Calculations on the Sr_Hf-C_O associate in monoclinic HfO2 (P2_1/c, monoclinic) (charge -1, spin 1/2, on the O site with 3 Hf at a mean 2.08 Å, about C1 symmetry, nucleus: Hf with 7 O at 2.04 to 2.23 Å, 3.11 Å from the atom with the most spin) with r2SCAN on HSE06 geometries (remark: the isotropic part lacks core polarization) yield an isotropic ¹⁷⁷Hf hyperfine coupling a of 23.9 MHz and an axial ¹⁷⁷Hf hyperfine coupling b (A∥ = a + 2b) of 1.58 MHz.